First-principles data

When the second transition state in the aqueous cleavage of the Ge-N bond of GeF3-NH2 (a cluster model of the oxidised surface of a nitride of Ge) by F⁻ (3 further explicit waters, etchant at 1 mol/L, associative path; at this point: 2 H transfers) is calculated with B3LYP-D4/C-PCM, the Ge–N(leaving group) distance is 1.813 Å and the absolute value of the imaginary frequency is 725 cm-1.
When the first intermediate in the aqueous cleavage of the Ge-N bond of GeF3-NH2 (a cluster model of the oxidised surface of a nitride of Ge) by HF2⁻ (3 further explicit waters, etchant at 1 mol/L, associative path; at this point: adduct) is calculated with B3LYP-D4/C-PCM, the Ge–N(leaving group) distance is 1.827 Å, the length of the new Ge-O bond is 1.868 Å and the angle of the new bond relative to the bond to the leaving group is 118 degrees.